DFT results

Within r2SCAN, ReSTe (P-3m1) is found to have a near-Fermi-level density of states (DOS, window half-width ≈ 0.2 eV) of 0.666 states/eV per atom.
Within r2SCAN, CdO (cadmium monoxide) (P4/nmm) (remark: doubtful) is found to have a near-Fermi-level density of states (DOS, window half-width ≈ 0.2 eV) of 0.087 states/eV per atom.
Within AM05, rock-salt LaS (Fm-3m) is found to have a near-Fermi-level density of states (DOS, window half-width ≈ 0.2 eV) of 0.564 states/eV per atom and a Fermi velocity averaged over the Fermi surface of 6.986 10⁵ m/s.
TiHfN<sub>2</sub> (P3m1) (in the TiMoN<sub>2</sub> lattice) was studied in PBEsol, where its near-Fermi-level density of states (DOS, window half-width ≈ 0.2 eV) equals 0.845 states/eV per atom and its Fermi velocity averaged over the Fermi surface equals 2.815 10⁵ m/s.
Li4Tl2CSe (R-3m) was studied in AM05, where its near-Fermi-level density of states (DOS, window half-width ≈ 0.2 eV) equals 0.259 states/eV per atom.
Within PBEsol, IrCoNi<sub>2</sub>Si<sub>4</sub> (Pm) (+1.2% (001) biaxial strain) is found to have a near-Fermi-level density of states (DOS, window half-width ≈ 0.2 eV) of 0.354 states/eV per atom, a ΔE vs. the undeformed cell of 3.301 meV/atom and a mean biaxial stress (tension positive) of 3.696 GPa.
Within LDA, WReS4 (P-6m2) (at 2 GPa) is found to have a near-Fermi-level density of states (DOS, window half-width ≈ 0.2 eV) of 0.564 states/eV per atom.
Within LAK, Si<sub>4</sub>C<sub>3</sub>Ge (Amm2) (ε = +2.4% along [010], all other strain components zero) is found to have a near-Fermi-level density of states (DOS, window half-width ≈ 0.2 eV) of 0.093 states/eV per atom.
Within PBEsol, Sr<sub>2</sub>ZrRuO<sub>6</sub> (I4/m) (uniaxially strained by +0.8% along [001]) is found to have a near-Fermi-level density of states (DOS, window half-width ≈ 0.2 eV) of 0.261 states/eV per atom, a spin polarization near E<sub>F</sub> of -94.89 %, a highest spin moment of any atom of 1.062 μ_B, a ΔE vs. the undeformed cell of 0.807 meV/atom and a uniaxial stress σ (positive in tension) of 2.436 GPa.
Within RPBE, TiVO4 (I-4m2) is found to have a near-Fermi-level density of states (DOS, window half-width ≈ 0.2 eV) of 0.552 states/eV per atom and a highest spin moment of any atom of 0.807 μ_B.
Within MS2, antiperovskite Ti<sub>3</sub>InC (Pm-3m) is found to have a near-Fermi-level density of states (DOS, window half-width ≈ 0.2 eV) of 0.636 states/eV per atom.
Within PBE, rock-salt LaAs (Fm-3m) (-3% biaxial strain in the (001) plane) (remark: doubtful) is found to have a near-Fermi-level density of states (DOS, window half-width ≈ 0.2 eV) of 0.121 states/eV per atom.